Simulation summary

LAK on r2SCAN geometries gives an O atom (bonded to 1 Ga and 2 Zn; 3.41 Å from the defect) at an O vacancy (charge +2; the missing O was bonded to 2 Ga and 2 Zn; nearest metals Zn at 2.1 Å, Ga at 2.3 Å, Ga at 2.4 Å, Zn at 2.4 Å and Ga at 2.9 Å) in amorphous InGaZnO4 of low density (5.53 g/cm³) (remark: such values missed their lab check; a learned potential made the glass) a ¹⁷O NMR quadrupolar coupling parameter C_Q of 3.24 MHz.